Calculated properties

crystal & space group & system & theory & result \\
\hline
BaSr2S3 & P-3m1 & - & DFT-PBEsol & volume per atom 28 Å3/atom \\
SnSeS4 & P2/m & at 8 GPa & hybrid DFT (HSE06) & calculated band gap 1.3 eV \\
zinc blende Si0.5Ge0.5 & - & +3.6% biaxial strain in the (111) plane & LC-ωPBE & calculated Eg^dir 6.731 eV; total energy per atom referenced to zero strain 39.48 meV/atom; average of the two in-plane principal stresses (tension taken as positive) 8.544 GPa \\
WPd4 & I4/m & - & SevenNet-0 (machine-learned potential) & ΔEf -0.1 eV per atom \\